Zr6TiN6H2 (R-3m)
functional: DFT-r2SCAN
magnetization M: 0.00 μB/atom

SnSb₂ (P3̄m1)
functional: DFT-PBEsol
formation enthalpy: 0.01 eV/atom

AgCuAl₂Te₄ (I4̄2m), temperature: 600, bands: hse06, carriers: electrons, doping: 19
functional: strained cells' levels (r²SCAN, without spin-orbit coupling)
deformation potential Ξ of the conduction band: 5.2 eV

LiAuGe₂Cl₆ (Pa3̄)
functional: DFT-r2SCAN
magnetization M: 0.00 μB/atom

Li₅Ni₄GaTi₂O₁₂ (001) surface (C2)
functional: DFT-r2SCAN
surface energy per unit area: 1.86 J/m²

Li₂NbVS₄ (Pmma)
functional: DFT-HSE06
calculated min. direct gap: 1.40 eV
calculated band gap including spin-orbit coupling: 1.21 eV

PrFeO4 (Cmc21), (001) surface
functional: DFT-r2SCAN
remark: may be polar
surface energy per unit area: 1.03 J/m²

Ca₃(BO₃)₂ (tricalcium diborate) (Pnnm), (011) facet
functional: DFT-r2SCAN
surface energy per unit area: 0.92 J/m²

BiAsO4 (P21/c)
functional: r²SCAN+rVV10
magnetization M: 0.00 μB/atom

TmHO (P4̄3m)
functional: DFT-r2SCAN
r2SCAN phonon thermal conductivity in the a direction at 300 K from Boltzmann transport theory: 13.50 W/(m K)
b-axis lattice thermal conductivity at 300 K from the Boltzmann transport equation with r2SCAN: 13.50 W/(m K)
c-axis lattice thermal conductivity at 300 K from the Boltzmann transport equation with r2SCAN: 13.50 W/(m K)
phonon mean free path at 50% cumulative lattice thermal conductivity at 300 K (BTE, r2SCAN): 66.0 nm
isotopically pure average lattice thermal conductivity at 300 K (r2SCAN, BTE): 13.52 W/(m K)
Γ_4ph/Γ_total of heat-carrying phonons at 300 K (r2SCAN, BTE): 4.3 %

Tb₅YN₄ (Cm)
functional: DFT-r2SCAN
K0: 111 GPa

ordered Cd₀.₅Zn₀.₅I₂ (I4₁cd)
functional: DFT-r2SCAN
rigidity modulus: 4 GPa
Young's modulus of elasticity: 10 GPa